| Compound | Space group | System | Theory | Result |
|---|---|---|---|---|
| Ta10IrPd | P-1 | - | r2SCAN meta-GGA | transverse speed of sound in a polycrystal 2.217 km/s; elastic Debye temperature 286.2 K |
| WPt5 | R32 | (10-10) surface, 5.5 Å film | DFT-LDA | theoretical band gap 0.0 eV |